First-principles data

According to PBE, cubic strontium titanate in Pm-3m, cubic (under uniaxial strain of +0.75% in the [111] direction) has an energy relative to the unstrained cell of 0.532 meV/atom and a uniaxial stress, positive in tension of 2.013 GPa.

At the HSE06@PBE level, monoclinic BiSbSeTe2 in Cm, monoclinic (remark: doubtful: the gap is so narrow that the bands may be crossed or inverted) shows a theoretical smallest direct gap of 0.033 eV.